Computed values

thermal atomic layer deposition of Rh on Rh(111) from Rh(CH$_{2}$CHCH$_{2}$)(CO)$_{2}$ and O$_{2}$, with Rh(CH$_{2}$CHCH$_{2}$)(CO)$_{2}$ dosed first (doses: 10 Pa for 2 s then 100 Pa for 10 s, with 5 s purges) was studied in a mean-field microkinetic model on rev-vdW-DF2 (worse than guessing on published processes) (remark: this model missed its lab check; the model has no sink for the precursor's carbon, so any that stays limits growth; no sign that the precursor is stable; rests on which adsorbates are assumed to crowd each other; the precursor may go on decomposing, so the real window may end far lower; the film may be impure), where its upper temperature limit of the ALD window (scanned from 50 to 400 °C) equals 250 °C. Within r²SCAN+rVV10, Mo-site Ga in rhombohedral MoS$_{2}$ (remark: the spin is unsure) is found to have a no. of unpaired e⁻ (charge 0) of 3, a no. of unpaired e⁻ (charge -1) of 2, a no. of unpaired e⁻ (charge -2) of 1, a no. of unpaired e⁻ (charge -3) of 0.0, a Ga site-projected magnetic moment inside the PAW augmentation sphere, defect charge 0 of 0.04 μB and a Ga site-projected magnetic moment inside the PAW augmentation sphere, defect charge -1 of 0.03 μB. Within a collision-limit estimate on ωB97M(2)//PBE0-D3(BJ), the gas-phase reaction [GaCl2(SH)]2 → 2 GaCl2(SH) (remark: not checked against measurements) is found to have a log10(k∞,max/s⁻¹) at 200 °C of 6.6, a log10(k∞,max/s⁻¹) at 300 °C of 9.0 and a log10(k∞,max/s⁻¹) at 400 °C of 10.6. gaseous InBrI⁻ (singlet, anion of: bromoiodoindium) was studied in ωB97X-D3(BJ), where its In-Br internuclear distance equals 2.672 Å, its In-I internuclear distance equals 2.864 Å and its angle Br-In-I equals 98 degrees. an isolated pair of neutral S and Mn atoms (lowest electronic state found, relative to the separate atoms) was studied in scalar-relativistic r²SCAN (remark: not checked against measurements), where its pair interaction energy at an interatomic distance of 1.8 Å equals -2.987 eV. Within r²SCAN+rVV10, the etch step *NbF3 + *F → NbF4(g) (the Nb is an adatom, and takes F from the terrace) on Nb(110) with a terrace F density of 3.3 per nm² (1.23 nm² cell) is found to have a Nb-F separation at the saddle point (bond formed in the reaction) of 2.41 Å, a r‡(Nb-F), shorter of two cleaved bonds of 2.31 Å, a Nb-F interatomic distance at the saddle point, longer of two bonds the reaction breaks of 2.69 Å and a lower-bound estimate of the imaginary harmonic frequency at the transition state of 69 cm-1. An O atom (bonded to 3 Al at 1.77 to 1.87 Å; 4.7 Å into the amorphous Al2O3 from the electrode's outer plane) in a stack of metal-insulator-metal stack (amorphous Al$_{2}$O$_{3}$, Mo(110) electrodes, O excess of 6.2 atoms/nm²) was studied in r²SCAN ΔSCF (remark: atoms' shifts narrowly missed their lab check; one small model of the interface; the stack has a lower, rebuilt form; the oxide's binding energies are probably too high), where its O 1s XPS peak position in binding energy (E$_{F}$ = 0, calibrated to one measured peak) equals 532.05 eV. Within r²SCAN-D4/SMD//B3LYP-D4, F⁻ attack on a Ge(SiH$_{3}$)$_{2}$(OH)-SiH$_{3}$ cluster representing SiGe with Ge–Si bond rupture in aqueous medium (3 further explicit waters, etchant at 1 mol/L, an alternative to the lowest path found, direct path with no adduct) (remark: this method missed its lab check; rough, as a constrained structure stands in for a saddle; ωB97M-V's barriers for Ge and SiGe are far above those from measured etch rates) is found to have an effective activation Gibbs energy at 25 °C (maximum rise above the lowest preceding minimum, reactants included) of 145.5 kJ/mol. 2L HfS$_{2}$ with antiparallel AbC-AcB stacking order (sites lettered from the bottom, anions in capitals, doped by two symmetric gates, carriers at 300 K, atoms held fixed) was studied in rev-vdW-DF2 (remark: not checked against measurements; rough if the carriers fill a light pocket), where its E$_{F}$ relative to the VBM (p$_{s}$ = 3×10¹³ cm⁻²) equals -86 meV, its E$_{F}$ relative to the VBM (p$_{s}$ = 1×10¹³ cm⁻²) equals -24 meV, its E$_{F}$ relative to the VBM (p$_{s}$ = 0.3×10¹³ cm⁻²) equals 21 meV, its Fermi-level offset E$_{F}$ − E$_{c}$ at an n-type sheet carrier concentration of 0.3×10¹³ cm⁻² equals -61 meV, its Fermi-level offset E$_{F}$ − E$_{c}$ at an n-type sheet carrier concentration of 1×10¹³ cm⁻² equals -28 meV and its Fermi-level offset E$_{F}$ − E$_{c}$ at an n-type sheet carrier concentration of 3×10¹³ cm⁻² equals 9 meV. Cu (space group Fm$\bar{3}$m, #225) (under a constant hydrostatic pressure of 4 GPa, in tension along [100], other stresses relaxed, stress and strain counted from the hydrostatic state) was studied in DFT (r2SCAN) (remark: past the first instability in r2SCAN), where its true stress in tension at 10% strain equals 11.5 GPa, its true stress in tension at 12.5% strain equals 14.7 GPa, its true stress in tension at 15% strain equals 17.8 GPa, its true stress in tension at 17.5% strain equals 20.7 GPa, its true stress in tension at 20% strain equals 23.4 GPa and its true stress in tension at 22.5% strain equals 25.7 GPa. CsCl-type RuGa (r2SCAN structure) was studied in DFT (r2SCAN), where its average Fermi velocity equals 6.88 ×10⁵ m/s. Within HSE06-D3(BJ)//r²SCAN+rVV10, the reaction OH* + EtOH → OEt* + H2O (EtOH = ethanol) on Cu$_{2}$O(100) surface bearing 5.6 bridging OH groups per nm², representing the native oxide of copper (1.43 nm² cell) (remark: r2SCAN+rVV10 missed its lab check on barriers; a lower path may exist) is found to have an energy barrier with respect to the adsorbed state of 0.91 eV and a saddle-point energy relative to the isolated reactants of 0.17 eV. a near-interfacial (V_O + 2 H) defect in the a-Al$_{2}$O$_{3}$/bixbyite In$_{2}$O$_{3}$(001) heterostructure (1.2 Å into the amorphous Al2O3 from interface 1) was studied in DFT (r2SCAN) (remark: one site in one model; a lower structure may be missing; the passivant doesn't stay bonded at the defect; includes a wider rearrangement of the stack; its depth differs with its charge; not checked against measurements), where its energy change on passivation, with atoms drawn from or returned to molecular H$_{2}$ and the Fermi energy at the bandgap center of bixbyite-phase In$_{2}$O$_{3}$ (negative if energy is released) equals -2.43 eV. CH$_{3}$CH(CH$_{2}$)CH$_{3}$ ligand loss from Al(CH$_{3}$CH(CH$_{2}$)CH$_{3}$)Cl* to give AlCl* and CH$_{3}$CH(CH$_{2}$)CH$_{3}$* on the Al-terminated (110) surface of Al$_{3}$Ta was studied in rev-vdW-DF2 (remark: this method missed its lab check; no saddle, and the path may rise further; the top lies below the separated reactants or products), where its ΔE$_{max}$ of the proposed path vs. adsorbed reactant equals 0.62 eV. Within RPBE ΔSCF on r²SCAN+rVV10 geometries, a C atom (in C4F6; bonded to 2 F and 2 C; one of 2 alike) of reacted octafluorocyclobutane (split into C4F6 (on Ta) and 2 × F (on Ta)) on TaN(100) (cubic, clean, distorted) (coverage 0.65 per nm²) (remark: not checked against measurements; the thin slab distorts; the surface is metastable, as it has a lower form; the slab is probably too thin, so it may be 0.4 eV off; other products may be lower) is found to have a core-level C 1s binding-energy shift (relative to C bonded to 2 F and 2 C in gaseous C4F8, after adding the adsorbate-free surface's work function) of -2.93 eV. the gas-phase dissociation GeMe2(OH)2 → GeMe2(OH) + OH was studied in PBE0-D3(BJ)//ωB97X-D3(BJ) (remark: not checked against measurements), where its bond cleavage energy at 0 K equals 4.44 eV. germanium-doped tetragonal-phase ZrO$_{2}$ (P42/nmc), doping level 6.25% of cation sites (stress-free, one quasi-random Zr30Ge2O64 cell) was studied in HSE06 on r²SCAN+rVV10 geometries (remark: the same calculation in r2SCAN+rVV10 missed its lab check), where its relative energy (polar Pca2_1 phase = 0) equals -13.5 meV per formula unit. Within ωB97X-D3(BJ), gaseous BHMe (name: hydrido(methyl)boron) is found to have a zero point energy (ZPE) of 1.211 eV, a harmonic frequency of the softest vibrational mode of 152 cm-1 and a highest normal-mode frequency (harmonic) of 3137 cm-1. The reaction O-H* + SiH2(NHtBu)2 → O-SiH(NHtBu)2* + H2 (first ligand exchange) on (101) surface of α-cristobalite SiO$_{2}$ with 4.9 Q³ silanols per nm² (1.63 nm² cell) was studied in HSE06-D3(BJ)//r²SCAN+rVV10 (remark: r2SCAN+rVV10 missed its lab check on barriers), where its ΔE‡ relative to the adsorbed reactants equals 1.55 eV, its ΔE$_{TS}$ (vs. separated reactants) equals 0.31 eV, its ΔE‡_rev (adsorbed products → TS) equals 2.45 eV and its overall ΔE‡ including the desorption step (greatest rise from any state to any that follows it) equals 1.55 eV. Within r²SCAN-D4/SMD//B3LYP-D4, the Si-O bond-breaking step in wet etching of Sn silicate by aqueous HF (cluster model Si(OH)$_{3}$-OSn(OH)$_{3}$) (3 further explicit waters, etchant at 1 mol/L, associative path) (remark: this method missed its lab check; includes the metal's uptake of water; the metal may hold too few waters; forms with a further bridge, which can be much lower, were left out) is found to have a G(reactant complex) − G(separated reactants) at 25 °C of -53.7 kJ/mol, a relative Gibbs energy of TS1 (Si-F formation, 25 °C, separated reactants taken as zero) of 8.5 kJ/mol, a ΔG(separated reactants → intermediate adduct) at 25 °C of -43.5 kJ/mol, a G$_{rel}$(TS2) at 25 °C (Si–O bond rupture, isolated reactants = 0) of -27.5 kJ/mol and a ΔG of the product complex vs. separated reactants (25 °C) of -46.5 kJ/mol. the gas-phase ligand-exchange reaction MoOF$_{4}$ + SiH(CH$_{3}$)$_{3}$ → MoH(O)F$_{3}$ + SiF(CH$_{3}$)$_{3}$ was studied in ωB97M-V//ωB97X-D3(BJ), where its Eckart transmission coefficient for the highest-energy transition state at 100 °C equals 1, its Eckart transmission coefficient for the highest-energy transition state at 200 °C equals 1, its Eckart transmission coefficient for the highest-energy transition state at 300 °C equals 1 and its Eckart transmission coefficient for the highest-energy transition state at 400 °C equals 1. a single gas-phase pair of neutral Br and Ir atoms (lowest electronic state found, relative to the separate atoms) was studied in scalar-relativistic r²SCAN (remark: not checked against measurements), where its pair interaction energy at an interatomic distance of 0.8 Å equals 562.6 eV, its pair interaction energy at an interatomic distance of 0.9 Å equals 346.7 eV and its pair interaction energy at an interatomic distance of 1 Å equals 215.7 eV. the aqueous cleavage of the Hf-O bond of HfF3-OSi(OH)3 (a cluster model of a silicate of Hf) by acid hydrolysis with H3O⁺ (3 further explicit waters, etchant at 1 mol/L, hydrolysis) was studied in PBE0-D3(BJ)/SMD//B3LYP-D4 (remark: this method missed its lab check; the change with temperature is unreliable; the metal has fewer neighbors than in many solids, so may react far more easily than its film; the metal may hold too few waters; ωB97M-V's barriers on metals are below measured ones; forms with a further bridge, which can be much lower, were left out), where its lg(k/s⁻¹) per bond from Eyring theory at 80 °C and c(etchant) = 1 mol/L equals 7.4 and its lg(k/s⁻¹) per bond from Eyring theory at 160 °C and c(etchant) = 1 mol/L equals 8.3. Within r²SCAN+rVV10, the reaction O-H* + Ru(dmpd)2 → O-Ru(dmpd)* + Hdmpd (Ru(dmpd)2 = bis(2,4-dimethylpentadienyl)ruthenium) on hydroxylated monoclinic ZrO2(-111), with 4.5 bridging OH per nm² (1.33 nm² cell) is found to have a d$_{TS}$(H–C) of the bond formed in the reaction of 1.12 Å, a d$_{TS}$(Ru–O) of the bond formed in the reaction of 3.03 Å, a d$_{TS}$(O–H) of the bond cleaved in the reaction of 1.90 Å, a Ru-C interatomic distance at the TS geometry (min. of 5 bonds broken in the reaction) of 2.20 Å, a longest of the 5 scissile Ru–C bond lengths in the TS geometry of 2.68 Å and a minimum possible magnitude of the transition state's imaginary frequency of 106 cm-1. Within r²SCAN+rVV10, Y/F co-substituted TiO$_{2}$ (α-PbO$_{2}$ type, 8 f.u., 2 Y replacing Ti and 2 F replacing O) (lowest arrangement found, stress-free, space group Cc) (remark: not checked against measurements; the α-PbO2-type cell is partly reconstructed; the α-PbO2-type cell's phonons weren't tested) is found to have a smallest lattice constant of 4.687 Å, a length of the second-longest cell vector of 5.117 Å, a largest lattice constant of 5.513 Å, a V$_{cell}$/Z of 33.01 Å³ and a maximum displacement from an ideal lattice site of 0.64 Å. Within r²SCAN+rVV10, a zero-bias MIM junction of FE Hf$_{0.5}$Zr$_{0.5}$O$_{2}$(001) (Pca2_1) with Hf(0001) on both sides (8 cation planes thick, ordered alloy, hcp Hf strained to fit the film, abrupt single-domain model, polarization counted from cubic fluorite) (remark: not checked against measurements) is found to have a lower principal value of the electrode's lattice-mismatch strain when fitted to the film (positive if stretched) of -5.1 % and a major principal strain imposed on the electrode to fit the film (positive in tension) of -4.9 %. Within optB88-vdW//rev-vdW-DF2, 3R-ZrCl$_{2}$ (space group R3m, #160) (remark: not checked against measurements) is found to have a heat of formation of -1.94 eV atom⁻¹. When ZrCl2 (phase not stated) is measured, the formation enthalpy is -120 kcal/mol (single crystal, 298.15 K). a single gas-phase pair of neutral O and Cr atoms (lowest electronic state found, relative to the separate atoms) was studied in scalar-relativistic r²SCAN (remark: not checked against measurements), where its pair interaction energy at an interatomic distance of 0.125 Å equals 9510.5 eV, its pair interaction energy at an interatomic distance of 0.15 Å equals 6929.5 eV, its pair interaction energy at an interatomic distance of 0.2 Å equals 3974.1 eV, its pair interaction energy at an interatomic distance of 0.25 Å equals 2459.0 eV, its pair interaction energy at an interatomic distance of 0.3 Å equals 1624.4 eV and its pair interaction energy at an interatomic distance of 0.35 Å equals 1132.8 eV. An O atom (neighbours Ga at 1.82 Å (which has 4 O), In at 2.08 Å (5 O), In at 2.13 Å (5 O); 2.39 Å from the defect) at an O vacancy (charge +2; the missing O was bonded to 4 In; nearest metals In at 2.4 Å, In at 2.5 Å, In at 2.6 Å, In at 3.1 Å and In at 3.2 Å) in amorphous In-Ga oxide (In:Ga = 3:1) was studied in HSE06 ΔSCF on r²SCAN geometries (remark: not checked against measurements; a learned potential made the glass; includes a lasting rearrangement of the glass; without the cell's charged background, about 0.2 eV higher per unit of positive charge), where its oxygen 1s core-level binding energy minus its mean value in the film without defects equals 0.36 eV. the surface reaction N$_{2}$H$_{4}$* + Br* ⟶ NH$_{2}$NH* + HBr* on the Mo(110) slab was studied in optB88-vdW//rev-vdW-DF2 (remark: not checked against measurements), where its reaction energy with each species adsorbed separately equals 1.31 eV. P on In's site in zinc-blende InP (space group F-43m) (charge 0) was studied in DFT (r2SCAN) (remark: such values missed their lab check, which had only other elements; one k-point can split like atoms by about 0.3 eV), where its initial-state chemical shift of the phosphorus 2p binding energy for one atom 0.7 Å from the centre of the defect, referenced to the perfect lattice equals 1.54 eV, its initial-state E$_{B}$(defective) − E$_{B}$(pristine) for P 2p, averaged over 3 atoms 2.2 Å from the defect center equals 0.62 eV, its initial-state chemical shift of the phosphorus 2p binding energy for one atom 2.9 Å from the centre of the defect, referenced to the perfect lattice equals -0.60 eV, its initial-state E$_{B}$(defective) − E$_{B}$(pristine) for In 3d, averaged over 3 atoms 3.7 Å from the defect center equals 0.01 eV, its initial-state E$_{B}$(defective) − E$_{B}$(pristine) for In 3d, averaged over 2 atoms 4.2 Å from the defect center equals 0.21 eV and its initial-state E$_{B}$(defective) − E$_{B}$(pristine) for P 2p, averaged over 3 atoms 4.4 Å from the defect center equals -0.02 eV. a (01$\bar{1}$9)-oriented Ti surface (space group P6$_{3}$/mmc, #194) (unreconstructed, vicinal to (0001)) was studied in r²SCAN+rVV10 on rescaled PBEsol geometries (remark: not checked against measurements; run without spin, though a magnetic state lies lower), where its E$_{surf}$ equals 2.46 J/m². Experiment gives Ti (Im-3m) a mean surface energy of 1.7 J/m² (high temperature, near melting point).